TiFeBe4 (P-6m2) by r2SCAN → theoretical energy band gap 0.00 eV
silver bismuth telluride (R-3m) by HSE06 → theoretical energy band gap 0.29 eV [expt.: AgBiTe2 (rocksalt (B1), Fm-3m): band gap = 0.3 eV]
AcP (Fm-3m) by PBE → theoretical energy band gap 0.08 eV
defect chalcopyrite zinc gallium telluride (I-4) by HSE06 → theoretical energy band gap 1.80 eV [expt.: band gap = 1.35 eV (defect chalcopyrite, 298 K)]